InGaZnO₄ in a low-density amorphous state at 5.24 g/cm³, O atom (bonded to 2 In and 1 Ga at 1.82 to 2.29 Å), defect-free, quenched sample 3
functional: r2SCAN meta-GGA
remark: such values missed their lab check; a learned potential made the glass
¹⁷O QCC (C_Q): 4.33 MHz
EFG asymmetry parameter η: 0.89